At the LAK level, the La_Ti defect in an a-HfO2/a-SiO2 stack between TiN(001) electrodes with 1.7 surplus O/nm² (0.6 Å from the electrode surface plane at interface 1 (a-HfO2), coordinated by 5 N + 1 O, 8.6×10¹³ cm⁻²) (remark: one site in one model) shows a lanthanum Bader charge of 1.85 e.
According to rev-vdW-DF2, an ordered monolayer of the thiol C10H5F17S (R-SH → RS* + H*, R = 1H,1H,2H,2H-perfluorodecyl, H* on a surface anion) on rutile GeO2, clean (110) surface (Γ = 2.8 molecules nm⁻², 1/cell) (remark: this kind of calculation missed its lab check; sensitive to the slab's thickness; such tilts were far too large) has a tail-group tilt (from surface normal) of 44 °.
According to PBE0-D3(BJ) on r2SCAN+rVV10 geometries, the reaction Ti-O + CH3OH → Ti-OCH3 + H-O of one molecule with one Ti-O bond in a-TiO2 (one scissile bond of 1.84 Å selected for a low-lying transition state, with 6 O around the target Ti and 2 Ti around the leaving O, whose other bond is at 101° to it) (remark: not checked against measurements; a learned potential made the glass; other bonds change too; the search is unsure in glasses with a metal; includes a lasting rearrangement of the glass) has a ΔE(free molecule + empty glass → pre-reaction complex) of -0.08 eV.
According to DFT-r2SCAN, an In atom (bonded to 4 O; 3.68 Å from the defect) at an O vacancy (charge 0; the missing O was bonded to 2 In and 2 Zn; nearest metals Zn at 1.4 Å, Zn at 1.5 Å, In at 2.4 Å, In at 2.6 Å and Zn at 3.6 Å) in amorphous mixed oxide of indium, gallium and zinc in the atomic proportions 3:1:1 (remark: such values missed their lab check, which had only other elements; a learned potential made the glass) has a quadrupole coupling constant C_Q of ¹¹⁵In of -120 MHz and an EFG tensor asymmetry of 0.71.
At the DFT-r2SCAN level, a Zn atom (bonded to 5 O at 1.96 to 2.27 Å) in amorphous mixed oxide of indium, gallium and zinc in the atomic proportions 3:2:1 (pristine structure from quench run 3) (remark: such values missed their lab check; a learned potential made the glass) shows a QCC C_Q for Zn-67 of -19.2 MHz and an EFG tensor asymmetry of 0.60.
At the optB88-vdW//rev-vdW-DF2 level, AlH2F_ads → AlH2_ads + F_ads on aluminum-terminated Ni2Al3(10-11) (remark: this method puts whole depositions too far uphill) shows a ΔE_rxn (species adsorbed separately) of 0.13 eV.
At the DFT-HSE06 level, Fe at an interstitial site in baddeleyite-type hafnium oxide (μ_tot(q = +2) = 4 μB, μ_tot(q = +1) = 3 μB) (remark: such values missed their lab check) shows a PL FWHM (0 K, electron capture, initial charge +2) of 0.50 eV.
At the PBEsol ΔSCF on r2SCAN+rVV10 geometries level, a surface Ir atom (bonded to 9 Ir, and to Cl of the adsorbate; 0.1 Å above the adsorbate-free surface's top heavy atom; one of 2 alike) beside intact adsorbed WOCl4 on clean Ir(111) (0.98 nm⁻² coverage) (remark: its lab check passed, but had no case like this; partly dissociated, with a bond stretched by over 18%; at best metastable, as a reacted form is lower) shows an Ir 4f7/2 binding energy (referenced to the Fermi level, calibrated to one measured line) of 60.61 eV and a binding energy offset of the iridium 4f7/2 photoemission peak from the substrate's own peak of -0.20 eV.
According to DFT-PBEsol, wurtzite AlN with Ca on 16.7% of the cation sites and Si on 16.7% of the cation sites ((0001) film at -3% biaxial strain, one quasi-random Al32Ca8Si8N48 cell, lowest unconstrained path found for polarization reversal in 48 formula units) (remark: not checked against measurements) has an energy barrier to polarisation reversal, ΔEb of 68.0 meV per formula unit.
According to harmonic transition-state theory on optB88-vdW//rev-vdW-DF2, the reaction CH2OH* → HCHO* + H* on Al/Cu-terminated θ-CuAl2(101) (remark: the same calculation in rev-vdW-DF2 missed its lab check on barriers) has a log₁₀ of the forward rate constant kf (s⁻¹) at 200 °C of 8.0, a log₁₀ of the forward rate constant kf (s⁻¹) at 300 °C of 8.8, a log₁₀ of the forward rate constant kf (s⁻¹) at 400 °C of 9.4 and a log₁₀(k_−1/s⁻¹), reverse step, per site with θ = 1 for each reacting adsorbate, T = 300 °C of 3.2.
At the level of a mean-field microkinetic model on r2SCAN+rVV10//rev-vdW-DF2 (worse than guessing on published processes), thermal ALD of Co on Co(0001) from Co(EtCp)2, then O2 (doses: 10 Pa for 2 s then 100 Pa for 10 s, with 5 s purges) (remark: this model missed its lab check; the growth of metal is probably false, as such processes give oxides; the model has no sink for the precursor's carbon, so any that stays limits growth; saturation is unsure, as dense layers rebuild the surface; self-limited growth, with solid Co3O4 favoured) shows a net GPC (Co, 300 °C) of 1.4 atoms/nm².
At the DFT-r2SCAN level, Pca2₁ ZrO2 with Sc on 6.25% and V on 6.25% of the cation sites (zero pressure, single Zr28Sc2V2O64 SQS realization, uniform (no nucleation or domain walls) switching through the tetragonal phase) (remark: the same calculation in r2SCAN+rVV10 missed its lab check; real films switch at far lower fields) shows a forward intrinsic coercive field (maximum-slope estimate from the switching path) of 7.9 MV/cm and an intrinsic coercive field from the maximum slope of the switching path, backward of 7.6 MV/cm.
According to r2SCAN ΔSCF on r2SCAN+rVV10 geometries, a surface O atom (bonded to 3 Zn; 2.7 Å below the adsorbate-free surface's top heavy atom) beside intact adsorbed iPrOH on fluorinated wurtzite ZnO(10-10), with 11.9 F per nm² (coverage 0.75 per nm²) (remark: its lab check passed, but had no case like this; the surface is metastable, as it has a lower form; a bond of the surface opens) has an O 1s core ionization energy (relative to the vacuum level of the surface with no adsorbate, calibrated using one experimental peak) of 536.57 eV, a binding energy offset of the oxygen 1s photoemission peak from the substrate's own peak of -0.60 eV, an O 1s core-level shift excluding final-state screening, relative to the same line of the substrate of -0.84 eV and a final-state contribution to the O 1s core-level shift relative to the substrate peak of 0.24 eV.
According to r2SCAN+rVV10, (dimethylamino)trimethylsilane adsorbed on clean Nb(110) (molecularly adsorbed at 0.81 per nm²) has a net Bader charge of the adsorbate of -0.20 e and a ΔΦ_ads of -1.35 eV.
According to PBEsol on HSE06 geometries, a Hf–vacancy defect pair (Hf_Al–Va_N) in aluminum nitride (charge -1, spin 1/2, about C1 symmetry, nucleus: Al with 3 N at 1.93 to 1.95 Å, 2.83 Å from the atom with the most spin) has a ²⁷Al CQ of -4.78 MHz and a net spin within the atom's Voronoi cell of 0.155 electrons.
At the DFT-HSE06 level, a vacant O site near the interface of SiO2 on the (110) surface of Si0.75Ge0.25 strained to Si (distance to interface 1 = 2.4 Å, in a-SiO2, Si coordination number 2) (remark: one site in one model; a metastable level; not converged with the cell's size; this method missed its lab check) shows a thermodynamic charge transition level ε(+2/+1) referenced to the Si0.75Ge0.25 valence band maximum of 0.16 eV, an energy from the +2/+1 defect transition level up to the Si0.75Ge0.25 CBM of 0.73 eV, an E(+2/+1) − EV, with EV of amorphous SiO2 of 3.97 eV and a CTL (+2/+1) depth below the a-SiO2 CBM of 3.50 eV.